r2SCAN+rVV10 predicts that amorphous Ti35Zr6Te59 oxide (remark: a learned potential made the glass; this method failed its lab check; its conductivities tend to be low) has a k_AF (T = 300 K) of 0.664 W m-1 K-1 and a thermal diffusivity α at room temperature of 0.303 mm²/s.
r2SCAN+rVV10 predicts that Ge₇S₇Sb₃₀Se₅₆ glass (remark: a learned potential made the glass; this method failed its lab check; its conductivities tend to be low) has a k_AF (T = 300 K) of 0.161 W m-1 K-1 and a thermal diffusivity α at room temperature of 0.120 mm²/s.
r2SCAN+rVV10 predicts that Hf₀.₅₁Ta₀.₄₉O₂.₂₄₅ glass (remark: a learned potential made the glass; this method failed its lab check; its conductivities tend to be low) has a k_AF (T = 300 K) of 0.760 W m-1 K-1 and a thermal diffusivity α at room temperature of 0.315 mm²/s.
r2SCAN+rVV10 predicts that P₁₀Se₂₆Te₆₄ glass (remark: a learned potential made the glass; this method failed its lab check; its conductivities tend to be low) has a k_AF (T = 300 K) of 0.135 W m-1 K-1 and a thermal diffusivity α at room temperature of 0.115 mm²/s.
r2SCAN+rVV10 predicts that amorphous Hf67Si14Ba13Al6 oxide (remark: a learned potential made the glass; this method failed its lab check; its conductivities tend to be low) has a k_AF (T = 300 K) of 0.658 W m-1 K-1 and a thermal diffusivity α at room temperature of 0.293 mm²/s.
r2SCAN+rVV10 gives Si₀.₄₅N₀.₅₅ glass (2.8 g/cm3) (remark: a learned potential made the glass; this method failed its lab check; its conductivities tend to be low) a k_AF (T = 300 K) of 1.40 W m-1 K-1 and a thermal diffusivity α at room temperature of 0.705 mm²/s.
r2SCAN+rVV10 predicts that Ge₀.₁Te₀.₆Se₀.₃ glass (remark: a learned potential made the glass; this method failed its lab check; its conductivities tend to be low) has a k_AF (T = 300 K) of 0.131 W m-1 K-1 and a thermal diffusivity α at room temperature of 0.113 mm²/s.
r2SCAN+rVV10 predicts that As₂₀Ge₃₂Se₂₈Te₂₀ glass (remark: a learned potential made the glass; this method failed its lab check; its conductivities tend to be low) has a k_AF (T = 300 K) of 0.151 W m-1 K-1 and a thermal diffusivity α at room temperature of 0.113 mm²/s.
r2SCAN+rVV10 gives amorphous Al47Hf36La17 oxide (remark: a learned potential made the glass; this method failed its lab check; its conductivities tend to be low) a k_AF (T = 300 K) of 0.803 W m-1 K-1 and a thermal diffusivity α at room temperature of 0.343 mm²/s.
r2SCAN+rVV10 gives (TeO₂)₀.₈(Li₂O)₀.₁₅(Nb₂O₅)₀.₀₅ glass (remark: a learned potential made the glass; this method failed its lab check; its conductivities tend to be low) a k_AF (T = 300 K) of 0.548 W m-1 K-1 and a thermal diffusivity α at room temperature of 0.257 mm²/s.
r2SCAN+rVV10 gives amorphous Hf65Mg27Sr8 oxynitride with 6% N (remark: a learned potential made the glass; this method failed its lab check; its conductivities tend to be low) a k_AF (T = 300 K) of 0.785 W m-1 K-1 and a thermal diffusivity α at room temperature of 0.319 mm²/s.
r2SCAN+rVV10 gives amorphous Sb36Ge28S19Te17 (remark: a learned potential made the glass; this method failed its lab check; its conductivities tend to be low) a k_AF (T = 300 K) of 0.164 W m-1 K-1 and a thermal diffusivity α at room temperature of 0.122 mm²/s.